Calculated properties

According to r2SCAN meta-GGA, K2ZrF6 (potassium fluorozirconate) (space group No. 189) has an energy of formation of -3.66 eV per atom.
According to r2SCAN meta-GGA, C5Si2Ta2Ti (space group No. 156) (at 20 GPa) has a lattice constant a of 3.139 Å, a lattice constant c of 13.36 Å, a density of 7.662 g/cm³, a mean distance to the nearest neighbour of 1.925 Å, a shortest distance from Ta to its first shell of neighbours of 2.001 Å and a longest distance from Ta to its first shell of neighbours of 2.041 Å.